DFT results

Formula  Space group  System  Method  Distance from B to its nearest atom (at the core, charge 0) [Å]  Löwdin charge of B (at the core, charge 0) [e]  Hirshfeld moment of B (at the core, charge 0) [μB]  Distance of its best site from the core's centre (charge 0) [Å]  Excess Voronoi volume of its best site in the clean core (charge 0) [%]
SiC  P6₃mc  B substituting for Si at the C-core vacancy-type Frank partial dislocation, 4H polytype, Burgers vector 1/4[0001], line along ⟨11-20⟩, fault plane (0001), lowest core structure found, one defect per 12.3 Å of line  r²SCAN  1.55  0.18  0.01  1.3  -1.9